Calculated properties

amorphous Al<sub>2</sub>O<sub>3</sub> film on amorphous SiO<sub>2</sub>, interstitial H (charge +1; 2.3 Å into the amorphous SiO2 from the interface; nearest its centre are H at 0.0 Å, O at 1.0 Å and O at 2.0 Å) in a stack by PBEsol on HSE06 geometries (remark: atoms' shifts narrowly missed their lab check; one small model of the interface; includes a wider rearrangement of the stack) -> initial-state O 1s binding-energy shift caused by the defect (one atom 1.0 Å from the defect's centre) 0.48 eV, initial-state O 1s binding-energy shift caused by the defect (one atom 2.0 Å from the defect's centre) 0.78 eV, initial-state Si 2p binding-energy shift caused by the defect (one atom 2.2 Å from the defect's centre) 0.45 eV, initial-state O 1s binding-energy shift caused by the defect (one atom 2.3 Å from the defect's centre) 0.50 eV, initial-state Si 2p binding-energy shift caused by the defect (one atom 2.6 Å from the defect's centre) 0.57 eV, initial-state Si 2p binding-energy shift caused by the defect (one atom 2.8 Å from the defect's centre) 0.45 eV
the reaction Al(C2H5)(acac)* → Al(acac)* + C2H5* on Al-terminated Ni2Al3(10-11), acac: acetylacetonate by harmonic transition-state theory on r2SCAN+rVV10//rev-vdW-DF2 (remark: the same calculation in rev-vdW-DF2 missed its lab check on barriers; the saddle has no imaginary mode on a rigid slab) -> log10 of the forward rate constant in s⁻¹ (200 °C) 4.2, log10 of the forward rate constant in s⁻¹ (300 °C) 5.5, log10 of the forward rate constant in s⁻¹ (400 °C) 6.4, log10 of the backward rate constant in s⁻¹ (300 °C, per site at unit coverages) 8.8
Mn atom dissolved interstitially in amorphous Si<sub>2</sub>N<sub>2</sub>O, net charge +1, mean of the cells by r2SCAN (remark: a learned potential made the glass; the guest binds to a flaw of the glass in some cells) -> Bader charge of Mn (at the start of migration) 1.25 e, net spin moment (at the start of migration) 4 μB, distance from Mn to its nearest atom (at the start of migration) 1.90 Å, strain energy of the glass (at the start of migration) 4.06 eV
aluminum nitride, Sc–Ti complex (Sc<sub>Al</sub>–Ti<sub>Al</sub>), most stable configuration of each charge state by HSE06 (remark: not checked against measurements) -> lowest principal value of the elastic dipole (positive if it expands the crystal) (charge +1, Fermi level at the valence band top) 11.8 eV, middle principal value of the elastic dipole (positive if it expands the crystal) (charge +1, Fermi level at the valence band top) 12.4 eV, highest principal value of the elastic dipole (positive if it expands the crystal) (charge +1, Fermi level at the valence band top) 13.6 eV
Mo(110), with half a layer of O in threefold hollows (2×1), O atom (in C12H10Co2O6; bonded to C; one of 5 alike) of reacted dicobalt hexacarbonyl tert-butylacetylene (rearranged), coverage 0.55 per nm² by r2SCAN on r2SCAN+rVV10 geometries (remark: other products may be lower) -> Bader charge of O (ground state) -1.14 e, Bader charge of O (with the core hole, counting its charge) -0.73 e, adsorbate's gain of Bader electrons with the core hole (which overstates the charge transfer) 0.78, range of the initial-state O 1s shifts over the like atoms (highest less lowest) 0.61 eV
hydroxylated anatase TiO<sub>2</sub>(001) surface (4.7 terminal OH/nm²), Ti atom (in C4H13N2OTi; bonded to O and 2 N, and to O of the surface) of the adsorbed product of the step O-Ti(NMe2)3* + OH → O-Ti(NMe2)2(OH)* + NMe2 (earlier: Ti(NMe2)4 binds at O-H and loses NMe2 as HNMe2), 0.78 nm⁻² coverage by r2SCAN ΔSCF on r2SCAN+rVV10 geometries (remark: its lab check passed, but had no case like this; the real surface's full reconstruction is left out; its calibration, in a metal, may not carry over; the product may have lower forms; less sure for a transition metal in a compound) -> core-level Ti 2p3/2 binding energy (from the vacuum level of the adsorbate-free surface, calibrated to one measured line) 461.46 eV
alpha-cristobalite SiO<sub>2</sub> (101) surface carrying 4.9 × 10¹⁴ single silanols/cm², band of the bend of OH bonded to Hf and Si (one mode per cell) at the reacting site after the step O-SiMe3* + HfCl4 → O-HfCl3* + SiMe3Cl (earlier: SiMe3(NMe2) binds at O-H and loses NMe2 as HNMe2), simulation cell of 1.6 nm² by r2SCAN+rVV10 (remark: not checked against measurements; the product may have lower forms) -> infrared intensity (per cell, field normal to the surface) 140 km/mol
gallium zinc oxide (amorphous, 2 Ga per 1 Zn), Zn atom (bonded to 4 O; to 5 O without the defect; 2.87 Å from the defect) at an O vacancy holding one H (charge +1; as H on metal; the missing O was bonded to 2 Ga and 1 Zn; nearest metals Ga at 1.7 Å, Zn at 2.0 Å, Ga at 2.5 Å, Zn at 2.9 Å and Ga at 3.1 Å) by LAK on r2SCAN geometries (remark: such values missed their lab check; a learned potential made the glass; includes a lasting rearrangement of the glass) -> quadrupole coupling C_Q of ⁶⁷Zn 22.8 MHz
MnCl<sub>2</sub> in its bulk form (R-3m), etch reaction MnCl2(s) + CH3OH(g) → MnCl(OCH3)(g) + HCl(g) by RPBE//r2SCAN+rVV10 (remark: only r2SCAN+rVV10 has a lab check's verdict) -> overall reaction energy per atom removed 1.65 eV
substitutional H on one Si site 0.4 Å below the Si-terminated TaSi<sub>2</sub>(10-12) surface, H at the side of the vacancy, vacancy formation included by BEEF-vdW on rescaled rev-vdW-DF2 geometries (remark: the same calculation in rev-vdW-DF2 missed its lab check on pure metals) -> substitution energy (H taken from gaseous ½ H2, Si returned to solid Si) 0.46 eV, segregation energy (from the like site 4.2 Å deep, negative if this site is favored) -2.14 eV
bare monoclinic HfO2(-111), reaction MeOH → OMe* + H* (dissociative adsorption), 1.31 nm² cell by transition-state theory on r2SCAN+rVV10 (remark: this method missed its lab check on barriers) -> log10 of the rate constant of crossing the barrier in s⁻¹ (from the adsorbed state, 100 °C) 10.6, log10 of the rate constant of crossing the barrier in s⁻¹ (from the adsorbed state, 200 °C) 11.0, log10 of the rate constant of crossing the barrier in s⁻¹ (from the adsorbed state, 300 °C) 11.3, log10 of the rate constant of crossing the barrier in s⁻¹ (from the adsorbed state, 400 °C) 11.5
gallium(III) nitride, As–Mn complex (As<sub>N</sub>–Mn<sub>Ga</sub>), charge +1, spin 3/2, about Cs symmetry, nucleus: Ga with 4 N at 1.91 to 1.97 Å, 2.84 Å from the atom with the most spin, mean of 2 alike by r2SCAN on HSE06 geometries (remark: the isotropic part lacks core polarization; in a test radical the isotropic part was over 25% off the all-electron value) -> isotropic ⁶⁹Ga hyperfine coupling a 14.6 MHz, axial ⁶⁹Ga hyperfine coupling b (A∥ = a + 2b) 1.03 MHz
HZO (Pc, #7), La–Y complex (La<sub>Zr</sub>–Y<sub>Hf</sub>), polar orthorhombic phase, Hf and Zr in alternate (001) planes, charge -1, spin 1/2, about C1 symmetry, nucleus: Zr with 7 O at 2.03 to 2.31 Å, 2.13 Å from the atom with the most spin by DD-PBE0 on HSE06 geometries (remark: this charge is never the stable one; the sign means little, as η is near 1) -> quadrupole coupling eQVzz/h of ⁹¹Zr 33.2 MHz
indium zinc oxide (amorphous, 2 In per 1 Zn), O atom (of a hydroxyl; neighbours In at 2.19 Å (which has 6 O), In at 2.22 Å (6 O), In at 2.25 Å (6 O); H at 1.012 Å; 1.01 Å from the defect) at interstitial H (charge +1; as a hydroxyl; nearest metals In at 2.6 Å, In at 2.7 Å, In at 2.8 Å, In at 2.9 Å and In at 3.0 Å) by r2SCAN (remark: such values missed their lab check; a learned potential made the glass) -> quadrupole coupling C_Q of ¹⁷O -4.23 MHz, field-gradient asymmetry η 0.26
cubic carbon (Fd-3m, #227), Al–Be complex (Al<sub>C</sub>–Be<sub>C</sub>), charge +1, spin 1, about C3v symmetry, nucleus: C with 4 C at 1.50 to 1.55 Å, 1.5 Å from the atom with the most spin, mean of 3 alike by r2SCAN on HSE06 geometries (remark: in a test radical the isotropic part was over 25% off the all-electron value) -> isotropic ¹³C hyperfine coupling a -5.37 MHz, axial ¹³C hyperfine coupling b (A∥ = a + 2b) 0.81 MHz
reaction of H<sub>3</sub>O⁺(aq) with the low-k SiOCH model cluster Si(CH<sub>3</sub>)(OH)<sub>2</sub>-OSiH<sub>3</sub> that hydrolyzes the Si–O bond, plus 4 explicit H2O, etchant conc. 1 M, proceeding associatively by r2SCAN-D4/SMD//B3LYP-D4 (remark: this method missed its lab check; probably too high, as the hydronium must stay beside the bond) -> Gibbs energy barrier at 25 °C (largest rise from the reactants or any minimum reached first) 79.0 kJ/mol, log10 of the Eyring rate per bond in s⁻¹ (25 °C, 1 mol/L of etchant) -1.0
orthorhombic (Pca2_1) Hf<sub>0.5</sub>Zr<sub>0.5</sub>O<sub>2</sub>(001) ferroelectric capacitor with Mo(110) electrodes at zero bias, 8 cation planes thick, ordered alloy, bcc Mo strained to fit the film, abrupt single-domain model, polarization counted from cubic fluorite, with Pt in place of the metal of the electrode's first plane at its top interface, polarized toward the top interface, planes counted from the interface that the polarization points away from by r2SCAN+rVV10 (remark: not checked against measurements; an electrode reconstructed) -> density of states at the Fermi level in cation plane 1 0.073 per eV per cation, density of states at the Fermi level in cation plane 2 0.0033 per eV per cation, density of states at the Fermi level in cation plane 3 0.00017 per eV per cation, density of states at the Fermi level in cation plane 4 1.4e-05 per eV per cation, density of states at the Fermi level in cation plane 5 4.4e-05 per eV per cation, density of states at the Fermi level in cation plane 6 0.00056 per eV per cation
indium zinc oxide (amorphous, 1 In per 3 Zn), Zn atom (with a share of the trapped electrons; neighbours O at 1.90, 2.01 and 2.10 Å; nearest metal Zn at 2.49 Å; 4.36 Å from the defect) at interstitial H (charge -1; as a hydroxyl; nearest metals Zn at 2.2 Å, Zn at 2.4 Å, Zn at 2.5 Å, Zn at 2.5 Å and Zn at 2.6 Å) by HSE06 on r2SCAN geometries (remark: such values missed their lab check; a learned potential made the glass; it may ionize in a larger cell; metals trap two of the electrons, and in HSE06 such forms are almost never as stable as charge +1) -> quadrupole coupling C_Q of ⁶⁷Zn 22.5 MHz, field-gradient asymmetry η 0.67
product complex (PC) for Hf(CH<sub>3</sub>O)<sub>3</sub>I + HI → Hf(CH<sub>3</sub>O)<sub>2</sub>I<sub>2</sub> + CH<sub>3</sub>OH (protolysis, gas phase), S = 0 by ωB97X-D3(BJ) -> H-O distance (bond that the reaction forms) 0.97 Å, H-O Mayer bond order (bond that the reaction forms) 0.93
oxidation of the Si-Si bond in the silicon cluster model SiHF<sub>2</sub>-SiH<sub>3</sub> by H<sub>2</sub>SO<sub>5</sub> in aqueous solution, +3 explicit H2O, [preassociated etchant] = 1 M, stepwise oxidation by PBE0-D3(BJ)/SMD//B3LYP-D4 (remark: this method missed its lab check; the change with temperature is unreliable) -> log10 of the Eyring rate per bond in s⁻¹ (80 °C, 1 mol/L of preassociated etchant) 2.7, log10 of the Eyring rate per bond in s⁻¹ (130 °C, 1 mol/L of preassociated etchant) 2.7
chlorine substituting for oxygen in amorphous indium gallium zinc oxide (In:Ga:Zn = 5:1:6), O site with Ga–O = 1.87 Å and Zn–O = 2.02, 2.10, 2.14 Å before defect formation, E<sub>F</sub> = E<sub>CBM</sub>, chemical potentials from ½Cl<sub>2</sub> and ½O<sub>2</sub> by HSE06 (relaxed in HSE06) (remark: a learned potential made the glass; not checked against measurements; one site in one model; may include the glass's own relaxation; includes a lasting rearrangement of the glass) -> formation energy (charge +1) 0.67 eV
amorphous In-Ga-Zn oxide (In:Ga:Zn = 1:4:1), Ga atom (bonded to 4 O; 3.89 Å from the defect) at an O vacancy (charge 0; the missing O was bonded to 3 Ga; nearest metals Ga at 1.2 Å, Ga at 1.7 Å, Ga at 3.0 Å, Zn at 3.1 Å and Ga at 3.5 Å) by LAK on r2SCAN geometries (remark: such values missed their lab check; a learned potential made the glass) -> quadrupole coupling C_Q of ⁷¹Ga -12.0 MHz
Pr-doped polar orthorhombic Hf<sub>0.5</sub>Zr<sub>0.5</sub>O<sub>2</sub> (Pca2₁) with Pr on 18.8% of cation sites and charge-compensating vacancies on 4.69% of O sites, zero stress, single Hf<sub>13</sub>Zr<sub>13</sub>Pr<sub>6</sub>O<sub>61</sub> SQS, single domain, axis 1 ∥ long axis, axis 3 ∥ P (fluorite reference) by r2SCAN+rVV10 (remark: not checked against measurements; the polar phase is strongly distorted) -> elastic constant C44 69 GPa, elastic constant C55 59 GPa, elastic constant C66 78 GPa
extra Ga atom at an interstitial site near the amorphous Al<sub>2</sub>O<sub>3</sub>/amorphous InGaZn<sub>4</sub>O<sub>7</sub> interface, 0.2 Å into amorphous Al<sub>2</sub>O<sub>3</sub> from interface 1, bonded to 4 O at charge +3 and to 3 O + 2 Zn at charge +1 by HSE06 (remark: one site in one model; one charge is only metastable; includes a wider rearrangement of the stack; the defect moves or rebonds away from this site; not converged with the cell's size; its depth differs with its charge; this method missed its lab check) -> transition level above valence band of amorphous Al2O3 (+3/+1) 2.35 eV, transition level below conduction band of amorphous Al2O3 (+3/+1) 3.09 eV